Computed values

1. rhombohedral GaCrO<sub>3</sub> (space group R3c, no. 161): r2SCAN meta-GGA largest atom-resolved magnetic moment 2.45 μ_B, magnetization 0.72 T, min(E<sub>non</sub>-FM) − E<sub>FM</sub> 5 meV per magnetic atom
2. GdTiTaO6 (space group Pna21): r2SCAN+U volumetric mass density 7.46 g/cm^3, decomposition energy (negative if stable) -12 meV per atom